Simulation summary

[r2SCAN meta-GGA] Sr5Zn4Al (P4/mmm): mean atoms-in-molecules (AIM) basin volume for Sr = 22.0 Å^3, mean atoms-in-molecules (AIM) basin volume for Zn = 36.5 Å^3, mean atoms-in-molecules (AIM) basin volume for Al = 40.5 Å^3
[r2SCAN+rVV10] Cs4La3PaSe8 (R-3m): mean atoms-in-molecules (AIM) basin volume for Cs = 38.8 Å^3, mean atoms-in-molecules (AIM) basin volume for La = 22.8 Å^3, mean atoms-in-molecules (AIM) basin volume for Pa = 23.1 Å^3, mean atoms-in-molecules (AIM) basin volume for Se = 39.3 Å^3
[r2SCAN meta-GGA] CaY5In6 (Immm): mean atoms-in-molecules (AIM) basin volume for Ca = 14.9 Å^3, mean atoms-in-molecules (AIM) basin volume for Y = 18.7 Å^3, mean atoms-in-molecules (AIM) basin volume for In = 35.3 Å^3
[r2SCAN meta-GGA] Hf5ZrRu6 (Cmmm): mean atoms-in-molecules (AIM) basin volume for Hf = 12.9 Å^3, mean atoms-in-molecules (AIM) basin volume for Zr = 12.7 Å^3, mean atoms-in-molecules (AIM) basin volume for Ru = 21.0 Å^3
[r2SCAN+rVV10] Rb2KSbBr6 (P2_1/c): mean atoms-in-molecules (AIM) basin volume for Rb = 29.5 Å^3, mean atoms-in-molecules (AIM) basin volume for K = 21.1 Å^3, mean atoms-in-molecules (AIM) basin volume for Sb = 20.2 Å^3, mean atoms-in-molecules (AIM) basin volume for Br = 43.5 Å^3
[r2SCAN meta-GGA] Fr2NaRhF6 (Fm-3m): mean atoms-in-molecules (AIM) basin volume for Fr = 33.9 Å^3, mean atoms-in-molecules (AIM) basin volume for Na = 9.0 Å^3, mean atoms-in-molecules (AIM) basin volume for Rh = 11.8 Å^3, mean atoms-in-molecules (AIM) basin volume for F = 14.3 Å^3
[r2SCAN meta-GGA] Zr2AuIn (P4/mmm): mean atoms-in-molecules (AIM) basin volume for Zr = 16.6 Å^3, mean atoms-in-molecules (AIM) basin volume for Au = 24.3 Å^3, mean atoms-in-molecules (AIM) basin volume for In = 25.4 Å^3
[r2SCAN meta-GGA] Rb4Mg2PbSn (Amm2): mean atoms-in-molecules (AIM) basin volume for Rb = 35.5 Å^3, mean atoms-in-molecules (AIM) basin volume for Mg = 22.1 Å^3, mean atoms-in-molecules (AIM) basin volume for Pb = 82.3 Å^3, mean atoms-in-molecules (AIM) basin volume for Sn = 81.5 Å^3